We ran HSE06 on MgLiKSiTe4 (I-4) and found that its calculated minimum direct energy gap is 2.14 eV, its calculated band gap in the presence of spin-orbit coupling is 2.02 eV, its ρ is 3.86 g/cm3 and its ΔE vs. competing phases is 20 meV/atom. We ran HSE06 on Ti2LaBaO5N (Pmc21) and found that its calculated minimum direct energy gap is 2.53 eV, its calculated band gap in the presence of spin-orbit coupling is 2.50 eV, its ρ is 6.24 g/cm3 and its ΔE vs. competing phases is 36 meV/atom. When RhCr2GaO6 (C2/c) is calculated with HSE06, the calculated minimum direct energy gap is 3.31 eV and the ΔE vs. competing phases is 33 meV/atom. We ran HSE06 on RuSr12Ge3H6O4 (Im-3) and found that its calculated minimum direct energy gap is 0.95 eV and its calculated band gap in the presence of spin-orbit coupling is 0.90 eV. We ran HSE06 on ZnSbO3F (Cm) and found that its calculated minimum direct energy gap is 3.04 eV and its calculated band gap in the presence of spin-orbit coupling is 3.04 eV. When GaSr4KAs2Te3 (P42/m) is calculated with HSE06, the calculated minimum direct energy gap is 2.18 eV and the calculated band gap in the presence of spin-orbit coupling is 1.87 eV. When Al2Ba6Se9 (I4/m) is calculated with HSE06, the calculated minimum direct energy gap is 3.13 eV and the calculated band gap in the presence of spin-orbit coupling is 3.11 eV. We ran HSE06 on PdPr2O4 (I4/mmm) (remark: 4f levels left out) and found that its calculated minimum direct energy gap is 1.27 eV. We ran HSE06 on Zn2GaSbN4 (Pc) and found that its calculated minimum direct energy gap is 2.03 eV. When Cr2GeSb4O13 (P-1) is calculated with r2SCAN+U, the calculated minimum direct energy gap is 1.75 eV. When Sr6PbZr(BO3)6 (R-3) is calculated with HSE06, the calculated minimum direct energy gap is 5.18 eV. We ran HSE06 on Sr4Sb6O19 (I23) and found that its calculated minimum direct energy gap is 3.43 eV. When Li2MgF4 (P4122) is calculated with HSE06, the calculated minimum direct energy gap is 10.12 eV. When Mo2ZrO8 (C2/c) is calculated with HSE06, the calculated minimum direct energy gap is 4.13 eV and the calculated band gap in the presence of spin-orbit coupling is 4.06 eV. When Sn2HfO6 (Pmma) is calculated with HSE06, the calculated minimum direct energy gap is 3.20 eV, the calculated band gap in the presence of spin-orbit coupling is 3.20 eV, the ρ is 7.73 g/cm3 and the ΔE vs. competing phases is 14 meV/atom. When VGaO4 (P-1) is calculated with HSE06, the calculated minimum direct energy gap is 4.78 eV. We ran HSE06 on Li2SrO4 (C2/m) and found that its calculated minimum direct energy gap is 5.05 eV, its calculated band gap in the presence of spin-orbit coupling is 5.05 eV, its ρ is 3.49 g/cm3 and its ΔE vs. competing phases is 63 meV/atom. When TiLiSiO4 (P4122) is calculated with HSE06, the calculated minimum direct energy gap is 2.91 eV, the ρ is 3.69 g/cm3 and the ΔE vs. competing phases is 34 meV/atom. When Cu2Ga2W3MoO16 (P1) is calculated with HSEsol, the calculated minimum direct energy gap is 1.82 eV, the calculated band gap in the presence of spin-orbit coupling is 1.73 eV, the ρ is 7.65 g/cm3 and the ΔE vs. competing phases is 32 meV/atom. When NaBa2AlO4 (P213) is calculated with HSE06, the calculated minimum direct energy gap is 4.72 eV. We ran HSE06 on RaSi2S5 (Fd-3m) and found that its calculated minimum direct energy gap is 3.84 eV and its calculated band gap in the presence of spin-orbit coupling is 3.80 eV. When Fe2CaO4 (Cmcm) is calculated with r2SCAN+U, the calculated minimum direct energy gap is 2.34 eV. Measurements on Fe2CaO4 (orthorhombic, Pnma) find a band gap of 1.9 eV. We ran HSE06 on BeZnSe2 (Pmn21) and found that its calculated minimum direct energy gap is 3.38 eV and its calculated band gap in the presence of spin-orbit coupling is 3.30 eV. When K4Mg2SiAs4 (I-42m) is calculated with HSE06, the calculated minimum direct energy gap is 2.42 eV. When Ru4HfBa6CsO18 (R3m) is calculated with HSE06, the calculated minimum direct energy gap is 1.62 eV. We ran HSE06 on Au2SiTe3 (Cmc21) and found that its calculated minimum direct energy gap is 2.24 eV, its calculated band gap in the presence of spin-orbit coupling is 1.93 eV, its ρ is 6.16 g/cm3 and its ΔE vs. competing phases is 52 meV/atom. We ran HSEsol on AlInCs2F6 (Fm-3m) and found that its calculated minimum direct energy gap is 5.65 eV, its calculated band gap in the presence of spin-orbit coupling is 5.28 eV, its ρ is 4.84 g/cm3 and its ΔE vs. competing phases is 54 meV/atom. When PbTb2I2 (P-3m1) is calculated with HSE06 (remark: 4f levels left out), the calculated minimum direct energy gap is 0.80 eV. We ran HSE06 on V2Co2O7 (P-1) and found that its calculated minimum direct energy gap is 2.76 eV. We ran HSE06 on Al2CuAgO4 (P-6m2) and found that its calculated minimum direct energy gap is 3.45 eV, its calculated band gap in the presence of spin-orbit coupling is 2.44 eV, its ρ is 5.72 g/cm3 and its ΔE vs. competing phases is 39 meV/atom. We ran HSE06 on YCaBaKTe4 (P2/m) and found that its calculated minimum direct energy gap is 2.11 eV and its calculated band gap in the presence of spin-orbit coupling is 1.79 eV. We ran r2SCAN on Cr2Ti2N5 (C2/m) and found that its calculated minimum direct energy gap is 0.56 eV.